Calculated properties

- bare Ru(0001), reaction MoCl5 → MoCl4* + Cl* at a full inhibitor layer of pyridine (bound by pyridine → pyridine*; 2.5 per nm²), less one molecule per cell,, 1.57 nm² cell: r²SCAN+rVV10 Bader net atomic charge of the reacting Ru at the saddle point 0.12 e, Bader net atomic charge of the reacting Mo at the saddle point 1.45 e, Bader net atomic charge of the reacting Cl at the saddle point -0.55 e